Task: estimate the HSE06-D3(BJ)//r2SCAN+rVV10 result for the etch step (*Ge)GeF3 + H2O(g) → *GeH + GeF3(OH)(g) (H2O breaking the last Ge-Ge back bond; once the site has reacted with 2 HF) on slab of Ge(111) whose top-layer atoms are each capped with one H (periodic slab with a lateral area of 1.25 nm²) (remark: its k-points omit Γ, so the gap may be too wide).
Answer: calculated electronic band gap of the thin slab prior to the step, with surface states included 1.85 eV, slab valence band maximum (VBM) including surface states, relative to vacuum, before reaction -5.63 eV and pre-reaction lowest unoccupied energy level of the slab with respect to vacuum -3.78 eV

Task: estimate the HSE06-D3(BJ)//r2SCAN+rVV10 result for the reaction SnCl2(g) + H* → SnHCl2* (insertion in a surface bond) at a surface Si atom on H/Si(111) (periodic cell with a 1.15 nm² cross section) (remark: its k-points omit Γ, so the gap may be too wide).
Answer: calculated thin-slab band gap with surface states for the starting surface 1.68 eV, highest occupied orbital energy E_HOMO of the unreacted slab (vacuum level at zero) -5.24 eV, lowest unoccupied energy level of the starting slab with respect to vacuum -3.56 eV, calculated HOMO–LUMO gap of the thin slab at the TS (including surface states) 1.62 eV and calculated thin-slab band gap including surface states with the products adsorbed 1.68 eV

Q: What does HSE06-D3(BJ)//r2SCAN+rVV10 give for the reaction O-SiH2(NHtBu)* + N2O → O-SiH(NHtBu)(OH)* + N2 (oxidant's insertion; following O-H* + SiH2(NHtBu)2 → O-SiH2(NHtBu)* + tBuNH2; the grafted Si is bonded to one O of the surface) on hydroxylated α-cristobalite SiO2(101) (single silanols, 4.9 OH/nm²) (periodic cell with a 1.63 nm² cross section)?
A: The calculated thin-slab band gap with surface states for the starting surface is 6.10 eV, the highest occupied orbital energy E_HOMO of the unreacted slab (vacuum level at zero) is -7.13 eV, the lowest unoccupied energy level of the starting slab with respect to vacuum is -1.03 eV, the calculated HOMO–LUMO gap of the thin slab at the TS (including surface states) is 3.64 eV, the calculated post-reaction bandgap of the thin slab with surface states included and any volatile product desorbed is 6.20 eV and the slab HOMO energy vs. vacuum after reaction (any gas-phase product removed) is -7.26 eV.

Q: What does HSE06-D3(BJ)//r2SCAN+rVV10 give for the etch step SOCl2(g) → Cl (on 1 Si) + SOCl (on 1 Ge) (SOCl2 breaking its S-Cl bond) on bare Si0.5Ge0.5(100), with buckled dimers (p(2×2)) (1.22 nm² cell) (remark: its k-points omit Γ, so the gap may be too wide; one random arrangement of the alloy)?
A: The calculated electronic band gap of the thin slab prior to the step, with surface states included is 0.92 eV, the slab valence band maximum (VBM) including surface states, relative to vacuum, before reaction is -5.43 eV, the pre-reaction lowest unoccupied energy level of the slab with respect to vacuum is -4.51 eV and the calculated band gap of the thin slab with adsorbed products, including surface states is 0.96 eV.